First-principles data

At the LDA level, CoPtSe4 [C2/m] shows a mean density of states in a window of roughly ±0.4 eV centred on EF of 0.466 states/eV per atom.
At the HSE06 level, Zr₄Pt₂NiPd [No. 1] shows a mean density of states in a window of roughly ±0.4 eV centred on EF of 0.599 states/eV per atom.
At the r²SCAN level, Ba₃Fe₂PbO₉ [No. 164] shows a mean density of states in a window of roughly ±0.4 eV centred on EF of 0.127 states/eV per atom, a spin polarization P close to the Fermi level of 59.35 % and a maximum local spin moment of 3.451 μ_B.
At the SCAN level, CaRhAs [P213] shows a mean density of states in a window of roughly ±0.4 eV centred on EF of 0.310 states/eV per atom.
At the r2SCAN+rVV10 level, RePt3S8 [C2/m] shows a mean density of states in a window of roughly ±0.4 eV centred on EF of 0.317 states/eV per atom.
At the GGA-PBEsol level, Fe₃Zn [No. 166] (spin polarisation off) shows a mean density of states in a window of roughly ±0.4 eV centred on EF of 1.437 states/eV per atom and a relative energy vs. the run started from ferromagnetic order of 37.51 meV per Fe atom.
At the HSE06 level, SrMnNiSi₂ [No. 5] shows a mean density of states in a window of roughly ±0.4 eV centred on EF of 0.383 states/eV per atom, a spin polarization P close to the Fermi level of 9.35 % and a maximum local spin moment of 3.564 μ_B.
At the rMS-RPBEl level, SrRuO₃ [No. 62] shows a mean density of states in a window of roughly ±0.4 eV centred on EF of 0.823 states/eV per atom.
According to GGA-PBEsol, Hf₆PtSn [No. 147] has a mean density of states in a window of roughly ±0.4 eV centred on EF of 0.831 states/eV per atom.
At the HSE06 level, Ta₆CAs₅ [No. 38] shows a mean density of states in a window of roughly ±0.4 eV centred on EF of 0.404 states/eV per atom.
At the SOGGA level, VPt₃Se₆Te₂ [No. 156] shows a mean density of states in a window of roughly ±0.4 eV centred on EF of 0.476 states/eV per atom, a spin polarization P close to the Fermi level of 44.84 % and a maximum local spin moment of 1.688 μ_B.
According to GGA-PBEsol, Ti₃TaAl₂C₂ [No. 164] (using the Hf₃TaAl₂C₂ cell parameters) has a mean density of states in a window of roughly ±0.4 eV centred on EF of 0.396 states/eV per atom.
At the r2SCAN+SOC level, La₄Pd₃Rh [No. 2] (biaxial ε∥ = +2%, (001) plane) shows a mean density of states in a window of roughly ±0.4 eV centred on EF of 0.686 states/eV per atom.
According to PBEsol+SOC, Fe₂Ga₂O₅ [No. 164] (spins antiparallel between neighbouring (112̄0) planes) has a mean density of states in a window of roughly ±0.4 eV centred on EF of 0.622 states/eV per atom, a maximum local spin moment of 3.590 μ_B and a maximum on-site orbital magnetic moment (absolute value) of 0.094 μ_B.
In experiments on MnPd2 (orthorhombic, Pnma), the ordered moment is 4 μB (powder, for Mn, sample with 32 at% Mn, neutron diffraction). According to WC, MnPd₂ [No. 69] has a mean density of states in a window of roughly ±0.4 eV centred on EF of 0.599 states/eV per atom and a maximum local spin moment of 3.614 μ_B.
At the OFR2 level, TiSn₂Pt₂Se₁₀ [No. 12] (at 1.5 GPa) shows a mean density of states in a window of roughly ±0.4 eV centred on EF of 0.188 states/eV per atom.
At the LDA level, MnIr3 [Cmcm] shows a mean density of states in a window of roughly ±0.4 eV centred on EF of 0.988 states/eV per atom and a maximum local spin moment of 1.765 μ_B.
According to PBEsol+D3, C₁₂H₈Br₂AuN₄ [No. 2] (at 5 GPa) (remark: doubtful: the average over energy may be far from the value at the Fermi level itself, and can even change the other way) has a mean density of states in a window of roughly ±0.4 eV centred on EF of 0.104 states/eV per atom.
At the GGA-PBEsol level, RuCo2Ni2Si10 [R3m] (+1.2% uniaxial strain along [0001]) shows a mean density of states in a window of roughly ±0.4 eV centred on EF of 0.268 states/eV per atom, an energy relative to the unstrained structure of 1.260 meV per atom and a uniaxial tensile stress (negative in compression) of 2.785 GPa.
According to LDA, CoPd₂IrGe₈ [No. 5] (at 3 GPa) has a mean density of states in a window of roughly ±0.4 eV centred on EF of 0.298 states/eV per atom.
At the GGA-PBEsol level, Fe8Co3Pt2Ni3 [Amm2] (+0.8% biaxial strain in the (100) plane) shows a mean density of states in a window of roughly ±0.4 eV centred on EF of 1.033 states/eV per atom, a spin polarization P close to the Fermi level of -37.52 %, a maximum local spin moment of 2.686 μ_B, an energy relative to the unstrained structure of 1.684 meV per atom and a mean in-plane stress (negative in compression) of 2.794 GPa.
According to AM05, Sc5Hf3N8 [R-3m] has a mean density of states in a window of roughly ±0.4 eV centred on EF of 0.201 states/eV per atom.
At the GGA-PBEsol level, VMoTaO₆ [No. 102] (remark: not the ground state; doubtful) shows a mean density of states in a window of roughly ±0.4 eV centred on EF of 0.417 states/eV per atom.
According to GGA-PBEsol, Ti₃TaCo₄Si₄ [No. 25] (using the Ti₃TaCo₄Al₄ cell parameters) has a mean density of states in a window of roughly ±0.4 eV centred on EF of 0.946 states/eV per atom, a spin polarization P close to the Fermi level of -7.98 % and a maximum local spin moment of 0.567 μ_B.
At the LDA level, HfTi₂VO₈ [No. 21] shows a mean density of states in a window of roughly ±0.4 eV centred on EF of 0.343 states/eV per atom, a spin polarization P close to the Fermi level of 80.22 % and a maximum local spin moment of 0.708 μ_B.
At the LDA level, AsS₂ [No. 205] shows a mean density of states in a window of roughly ±0.4 eV centred on EF of 0.656 states/eV per atom and a ΔE (vs. C2/m phase) of 237.0 meV per atom.
At the LDA level, Pb₅Se₇ [No. 12] shows a mean density of states in a window of roughly ±0.4 eV centred on EF of 0.512 states/eV per atom.
At the rev-vdW-DF2 level, NbSeS [Pm] shows a mean density of states in a window of roughly ±0.4 eV centred on EF of 0.599 states/eV per atom.
According to HSE06, VTi₂Si₃C₆ [No. 156] (+2% uniaxial deformation along [112̄0], cell otherwise fixed) has a mean density of states in a window of roughly ±0.4 eV centred on EF of 0.180 states/eV per atom.
At the LDA level, Fe2TeS6 [P42/mnm] (at 15 GPa) shows a mean density of states in a window of roughly ±0.4 eV centred on EF of 0.707 states/eV per atom, a spin polarization P close to the Fermi level of -7.06 % and a maximum local spin moment of 0.863 μ_B.
According to r²SCAN, Ti₃NbSi₂ [No. 65] has a mean density of states in a window of roughly ±0.4 eV centred on EF of 0.581 states/eV per atom and an energy relative to the Fmm2 ordering of 11.42 meV per atom.
According to r²SCAN, TaVAl6 [Cmmm] has a mean density of states in a window of roughly ±0.4 eV centred on EF of 0.198 states/eV per atom.